Computed values

reaction MoF₃Cl₃(g) + e⁻ → MoF₃Cl₂⁺(g) + Cl⁻(g) + e⁻ by CCSD(T)//ωB97X-D3(BJ) (remark: not checked against measurements; some of this molecule's thresholds have a large triples correction) => thermochemical threshold energy at 0 K 7.63 eV
e + CoS → Co+ + S- + e (ion-pair production, gas phase) by ωB97M-V//ωB97X-D3(BJ) (remark: not checked against measurements; unsure, as CCSD(T) disagrees) => thermochemical threshold energy at 0 K 8.76 eV
CN⁻ formation by electron attachment to gas-phase HCN with loss of a neutral hydrogen atom, parent molecule: hydrogen cyanide by r2SCAN-D4//ωB97X-D3(BJ) (remark: not checked against measurements) => thermochemical threshold energy at 0 K 1.53 eV
the gas-phase dissociative electron attachment e⁻ + InH2(NEtMe) → InH(NEtMe) + H⁻ by PBE0-D3(BJ)//ωB97X-D3(BJ) (remark: not checked against measurements) => thermochemical threshold energy at 0 K 2.32 eV
AuBr₂⁻ formation by electron attachment to gas-phase AuBr₃ with loss of a neutral bromine atom by ωB97M-V//ωB97X-D3(BJ) (remark: not checked against measurements) => thermochemical threshold energy at 0 K -3.59 eV
the gas-phase ion-pair formation e⁻ + TiCl(OMe)2 → Ti(OMe)2⁺ + Cl⁻ + e⁻ by PBE0-D3(BJ)//ωB97X-D3(BJ) (remark: not checked against measurements) => thermochemical threshold energy at 0 K 7.73 eV
gas-phase EI fragmentation pathway Ru(CO)₅ + e⁻ → [Ru(CO)₄]⁺ + CO + 2e⁻ by r2SCAN-D4//ωB97X-D3(BJ) (remark: not checked against measurements) => thermochemical threshold energy at 0 K 9.21 eV
the gas-phase dissociative ionization e⁻ + 2-C4F6 → CF3CCCF2⁺ + F + 2 e⁻, parent molecule: hexafluoro-2-butyne by CCSD(T)//ωB97X-D3(BJ) => thermochemical threshold energy at 0 K 13.60 eV